First-principles data

| crystal | symmetry | system | functional | remark | result |
|---|---|---|---|---|---|
| NF3 adsorption on Ge(100)-2×1 with a single Cl on each atom of every dimer | - | coverage 0.78 per nm², intact | r2SCAN+rVV10 | at best metastable, as a reacted form is lower in r2SCAN+rVV10 | Bader charge on the adsorbate (net, positive for electron loss) -0.02 e; vacuum energy level shift on adsorption 0.07 eV |
| gas-phase reaction GaMeCl2 → GaMeCl + Cl | - | - | a collision-limit estimate on CCSD(T)//PBE0-D3(BJ) | not checked against measurements | log10 k_∞ (s⁻¹), upper bound, 200 °C -30.2; log10 k_∞ (s⁻¹), upper bound, 300 °C -22.0; log10 k_∞ (s⁻¹), upper bound, 400 °C -16.2 |
| amorphous InGaZnO4 generated with a cooling rate of 270 K/ps | - | O atom (neighbours Ga at 1.85 Å (which has 4 O), Ga at 1.85 Å (4 O), In at 2.26 Å (5 O); 2.37 Å from the defect) at an O vacancy (charge +2; the missing O was bonded to 2 Ga and 1 Zn; nearest metals Ga at 2.1 Å, Ga at 2.7 Å, Zn at 2.7 Å, Ga at 3.4 Å and Zn at 3.9 Å) | r2SCAN meta-GGA | such values missed their lab check; a learned potential made the glass | ¹⁷O NMR quadrupolar coupling parameter C_Q 5.72 MHz; asymmetry η_Q of the quadrupole coupling tensor 0.42 |
| iridium | Fm-3m | random substitution of iridium by silicon, 12.0 per 100 lattice sites | r2SCAN on PBEsol geometries | - | DOS at E_F 0.77 states/(eV atom) |
| gaseous CoCl2(NCMe) | - | name: (acetonitrile)dichlorocobalt | binary-encounter-Bethe (BEB) theory on Hartree-Fock orbitals with an ωB97M-V threshold | not checked against measurements; Hartree-Fock's electronic state may differ from DFT's | electron collisional ionisation rate coefficient in a Maxwellian plasma with kT_e = 2 eV 3.4e-16 m³/s; electron collisional ionisation rate coefficient in a Maxwellian plasma with kT_e = 3 eV 2.9e-15 m³/s; electron collisional ionisation rate coefficient in a Maxwellian plasma with kT_e = 5 eV 1.9e-14 m³/s; electron collisional ionisation rate coefficient in a Maxwellian plasma with kT_e = 10 eV 1e-13 m³/s |
| aqueous cleavage of the Al-O bond of Al(OH)2(H2O)-OAl(OH)2(H2O) (a cluster model of Al2O3) by oxalic acid | - | 3 further explicit waters, etchant at 1 mol/L, a path on which the metal first binds the new group | PBE0-D3(BJ)/SMD//B3LYP-D4 | this method missed its lab check; the change with temperature is unreliable; the metal has fewer neighbors than in many solids, so may react far more easily than its film; the metal may hold too few waters; ωB97M-V's barriers on metals are below measured ones; forms with a further bridge, which can be much lower, were left out | log10(k_Eyring/s⁻¹) per bond at 80 °C with 1 mol/L etchant 1.8 |
| O vacancy near the interface of SiO2 on the polar faces of GaN | - | 0.7 Å into the amorphous SiO2 from interface 1, the Ga face, (0001), of GaN against SiO2, at a site bonded to 2 Ga + 1 Si, Fermi level at the VBM of GaN, against O2 molecules | r2SCAN meta-GGA | one site in one model; includes a wider rearrangement of the stack; not checked against measurements | E_f (q = -2) 10.74 eV |
| monoclinic (P21/c) ZrO2 with Be on 6.25% of the cation sites and compensating vacancies on 3.12% of the O sites | - | stress-free, one quasi-random Zr30Be2O62 cell | DFT (PBEsol) | - | orientationally averaged static dielectric constant, clamped cell 19.1; smallest principal static relative permittivity, strain-clamped 16.3; middle eigenvalue of the static dielectric tensor at fixed strain 19.7; highest principal component of the static clamped-strain permittivity 21.2 |
| clean (110) surface of tungsten | - | reaction Hf(NMe2)4 → C8H23HfN4* + H* (by C-H scission; Hf(NMe2)4 = tetrakis(dimethylamido)hafnium) at a full inhibitor layer of benzotriazole (bound by benzotriazole → C6H5N3*; 2.0 per nm²), 1.48 nm² cell, gas at 10 Pa | transition-state theory on r2SCAN+rVV10 | not checked against measurements; assumes that the H is carried off; with estimated vibrations | log10(r_net / s⁻¹) per site at 150 °C, competing reactions neglected -2.1; log10(r_net / s⁻¹) per site at 250 °C, competing reactions neglected -3.0; log10(r_net / s⁻¹) per site at 350 °C, competing reactions neglected -3.6 |
| the gas-phase oxidative addition Rh(CH2CHCH2)(CO)2 + HCl → RhH(CH2CHCH2)Cl(CO)2 | - | - | transition-state theory with Eckart tunneling on PW6B95-D3(BJ)//ωB97X-D3(BJ) | the same calculation in ωB97M-V missed its lab check on rates; may be far slower at low pressure | log10 of the high-pressure-limit rate constant (cm³ molecule⁻¹ s⁻¹) at 100 °C -22.1; log10 of the high-pressure-limit rate constant (cm³ molecule⁻¹ s⁻¹) at 200 °C -20.2; log10 of the high-pressure-limit rate constant (cm³ molecule⁻¹ s⁻¹) at 300 °C -19.0; log10 of the high-pressure-limit rate constant (cm³ molecule⁻¹ s⁻¹) at 400 °C -18.1 |
| wurtzite ZnO(0001) hydroxylated with 5.6 bridging OH per nm², after substitution of 1.8 OH per nm² by Br | - | reaction OH(surface) + HBr(g) → Br(surface) + H2O(g), 1.08 nm² cell | r2SCAN+rVV10 | not checked against measurements; a rebuilt layer, which a real surface needn't reach; the polar slab has an unscreened field | average reaction energy from zero to this coverage -1.38 eV; coverage-averaged reaction energy, 0.9 nm⁻² → this coverage -1.32 eV |
| amorphous Al2O3 with 7.2 OH/nm² | - | reaction C4H7O2* + H* → C3H8 + CO2* at a full inhibitor layer of butanoic acid (bound by nPrCOOH + OH* → C4H7O2* + H2O; 4.5 per nm²), 1.11 nm² cell | optB88-vdW//r2SCAN+rVV10 | r2SCAN+rVV10 missed its lab check on layers' densities and losses; a product that is written as adsorbed lies loose; one patch of a glass that a learned potential made; other bonds change too; the slab has a lower form | ΔE_rxn (adsorbed products) 0.43 eV; energy of reaction to the separated products 0.79 eV; desorption energy of the gaseous by-product 0.36 eV |